Simulation summary

Task: estimate the PBEsol on r²SCAN+rVV10 geometries result for a polar o-phase (Pca21) HfO₂ (001) film with 6 layers of metal ions and vacuum on both sides (polar axis c, 1×2 cell, with 2 × (OH⁻ added on the positive face and H⁺ added on the negative face), doped with 1 Al for Hf and 1 F for O per 52 Å² cell, dopants in the outermost cation layer at the polarization's negative face) (remark: not checked against measurements).
Answer: solution energy (taking up corundum and HF and giving off monoclinic HfO2 and H2O) -1.522 eV per Al

Q: What does PBEsol on r²SCAN+rVV10 geometries give for a free-standing (100) film of 6 cation layers cut from polar orthorhombic (Pca21) ZrO2 (polar axis c, 1×2 cell, bare, doped with 1 Al for Zr and 1 interstitial H per 51 Å² cell, dopants in the middle layers) (remark: not checked against measurements; the doped film is only metastable)?
A: The energy of solution of aluminum from corundum and H₂O, forming monoclinic ZrO₂ is 0.528 eV per Al and the absolute difference in vacuum-level step between the doped and undoped films is 0.07 eV.